Calculated properties

PBE gives Ge2 O12 Si1 Sn3 (P2, no. 3) (remark: doubtful) a directionally averaged hole effective mass (harmonic mean) of 7.274 mₑ. RPBE predicts that yttrium lutetium aluminum oxide (Y₃LuAl₂O₉) (P31m, no. 157) has a directionally averaged hole effective mass (harmonic mean) of 1.562 mₑ. PBEsol predicts that potassium sodium gallium telluride (KNaGa₂Te₄) (I422, no. 97) has a directionally averaged hole effective mass (harmonic mean) of 0.501 mₑ, a GH of 12.87 GPa, a polycrystalline Young's modulus (Hill) of 32.51 GPa, an elastic stiffness coefficient c11 of 34.60 GPa, an elastic stiffness coefficient c12 of 18.29 GPa and an elastic stiffness coefficient c13 of 9.38 GPa. optB88-vdW predicts that a sheet of Hf3ZrN4Cl4 (Cm) (2 layers) has a directionally averaged hole effective mass (harmonic mean) of 2.282 mₑ. TPSS gives barium calcium copper oxide (BaCaCu₄O₄) (I4̄m2, no. 119) a directionally averaged hole effective mass (harmonic mean) of 3.735 mₑ. PBE+D3(BJ) predicts that Ga2Al3P2As3 (Cm) has a directionally averaged hole effective mass (harmonic mean) of 0.213 mₑ. r2SCAN predicts that yttrium indium nitride (YIn₂N₃) (Cmcm, no. 63) has a directionally averaged hole effective mass (harmonic mean) of 0.666 mₑ. AM05 predicts that K1 La1 O6 Ti1 Zr1 (I4̄, no. 82) has a directionally averaged hole effective mass (harmonic mean) of 1.241 mₑ. r2SCAN predicts that potassium aluminum indium telluride (K₂AlInTe₄) (I4̄2m, no. 121) has a directionally averaged hole effective mass (harmonic mean) of 0.651 mₑ, a GH of 12.52 GPa, a polycrystalline Young's modulus (Hill) of 31.03 GPa, a frequency of the highest optical mode at Γ in the computed cell of 303.1 cm⁻¹, an excess enthalpy over a mechanical mixture of I4/mcm KInTe₂ and I4/mcm KAlTe₂ of 2.967 meV per atom and a Voigt-Reuss-Hill Poisson ratio ν_VRH of 0.239. GFN1-xTB (tight binding) predicts that copper silver bromide (Cu₃AgBr₄) (P4̄3m, no. 215) has a directionally averaged hole effective mass (harmonic mean) of 2.316 mₑ, a GH of 9.03 GPa, a polycrystalline Young's modulus (Hill) of 25.48 GPa, a frequency of the highest optical mode at Γ in the computed cell of 179.8 cm⁻¹, an excess enthalpy over a mechanical mixture of F4̄3m AgBr and F4̄3m CuBr of -8.313 meV per atom and a Voigt-Reuss-Hill Poisson ratio ν_VRH of 0.411. LDA gives Ge4 S1 Se3 (R3m, no. 160) a directionally averaged hole effective mass (harmonic mean) of 0.192 mₑ. GLLB-SC predicts that Ge4 S1 Se1 Te2 (Pm, no. 6) has a directionally averaged hole effective mass (harmonic mean) of 0.444 mₑ. r2SCAN gives Al3 As1 Ga2 P4 (Cm, no. 8) a directionally averaged hole effective mass (harmonic mean) of 0.293 mₑ. PBE predicts that an ultrathin sheet of rhombohedral bismuth selenide (2L) has a directionally averaged hole effective mass (harmonic mean) of 0.429 mₑ. LDA predicts that GeSb2Se2Te2 (R3m) (remark: doubtful: the gap is so narrow that the bands may be inverted) has a directionally averaged hole effective mass (harmonic mean) of 0.873 mₑ. LDA (VWN) gives an ultrathin sheet of gamma-indium monoselenide (R3m, no. 160) (3L) a directionally averaged hole effective mass (harmonic mean) of 1.418 mₑ. PBEsol gives Al5 As3 P2 (I4̄m2, no. 119) a directionally averaged hole effective mass (harmonic mean) of 0.295 mₑ, a GH of 41.82 GPa, a polycrystalline Young's modulus (Hill) of 106.4 GPa, an elastic stiffness coefficient c11 of 142.3 GPa and an elastic stiffness coefficient c12 of 32.86 GPa. rev-vdW-DF2 gives hafnium tin zirconium sulfide (Hf₃SnZr₄S₁₆) (C2/m, no. 12) a directionally averaged hole effective mass (harmonic mean) of 0.619 mₑ and an excess enthalpy over a mechanical mixture of P2/m HfZrS₄ and P2/m SnZrS₄ of 8.760 meV per atom. vdW-DF-C09 gives Ba6 Bi1 N2 Sb1 (P6̄m2, no. 187) a directionally averaged hole effective mass (harmonic mean) of 0.197 mₑ, a GH of 15.48 GPa, a polycrystalline Young's modulus (Hill) of 40.25 GPa, a frequency of the highest optical mode at Γ in the computed cell of 451.4 cm⁻¹ and a Voigt-Reuss-Hill Poisson ratio ν_VRH of 0.300. LDA gives aluminum indium gallium arsenide (AlInGa₆As₈) (I4̄2m, no. 121) a directionally averaged hole effective mass (harmonic mean) of 0.085 mₑ and an excess enthalpy over a mechanical mixture of P4̄m2 InGa₃As₄ and P4̄m2 AlGa₃As₄ of -0.774 meV per atom. PBE+D3(BJ) gives lead zinc telluride (PbZnTe₂) (P6₃mc, no. 186) a directionally averaged hole effective mass (harmonic mean) of 0.323 mₑ. PBE predicts that cesium indium arsenide (Cs₆InAs₃) (P2₁/m, no. 11) (remark: doubtful) has a directionally averaged hole effective mass (harmonic mean) of 1.663 mₑ. PBEsol predicts that lithium niobate (C2/m, no. 12) (remark: doubtful) has a directionally averaged hole effective mass (harmonic mean) of 1.438 mₑ. r2SCAN predicts that an ultrathin sheet of Mo1 Se1 Te1 (R3m, no. 160) (2L) has a directionally averaged hole effective mass (harmonic mean) of 1.611 mₑ. r2SCAN gives Ge1 N8 Si1 Sn4 (Pm, no. 6) (remark: doubtful) a directionally averaged hole effective mass (harmonic mean) of 6.425 mₑ. PBE gives Mg2 N4 Si1 Sn1 (I4̄, no. 82) a directionally averaged hole effective mass (harmonic mean) of 1.092 mₑ. rev-vdW-DF2 gives WMoO6 (Pmn21) a directionally averaged hole effective mass (harmonic mean) of 1.875 mₑ. optB88-vdW predicts that O8 Si1 Sn2 Ti1 (C2/m, no. 12) has a directionally averaged hole effective mass (harmonic mean) of 1.756 mₑ. PBEsol gives SnGeSi4O12 (C2) (remark: doubtful) a directionally averaged hole effective mass (harmonic mean) of 3.736 mₑ. r2SCAN gives tungsten molybdenum sulfide (WMo₃S₈) (Pmm2, no. 25) a directionally averaged hole effective mass (harmonic mean) of 0.731 mₑ. PBE gives Al5PAs4 (R3m) a directionally averaged hole effective mass (harmonic mean) of 0.260 mₑ, a GH of 41.20 GPa, a polycrystalline Young's modulus (Hill) of 103.4 GPa, an elastic stiffness coefficient c11 of 132.6 GPa and an elastic stiffness coefficient c12 of 42.98 GPa. WC gives TaPO5 (P4/nmm) (remark: doubtful) a directionally averaged hole effective mass (harmonic mean) of 1.826 mₑ.